DFT results

hydroxylated α-cristobalite SiO2(101) with 4.9 single silanols per nm², reaction O-Sb(OEt)2* + Se(SiMe3)2 → O-Sb(OEt)(Se(SiMe3))* + SiMe3(OEt) (ligand swap with a co-reactant; following O-H* + Sb(OEt)3 → O-Sb(OEt)2* + EtOH; the grafted Sb is bonded to one O of the surface), lateral cell area of 1.63 nm²
functional: r2SCAN+rVV10
Sb-Se distance at the transition state (a bond that the reaction forms): 2.82 Å
Si-O distance at the transition state (a bond that the reaction forms): 1.94 Å
Se-Si distance at the transition state (a bond that the reaction breaks): 2.69 Å
Sb-O distance at the transition state (a bond that the reaction breaks): 2.12 Å
lower bound on the transition state's imaginary frequency: 83 cm-1